Simulation summary

Compound & Symmetry & Method & Remark & Energy of mixing from YAl2N3 and YGa2N3 in the Cmc21 structure [meV/atom] \\
\hline
AlGa3N6Y2 & No. 1 & DFT-PBE & doubtful: it includes the strain energy of another functional's geometry & 1.350 \\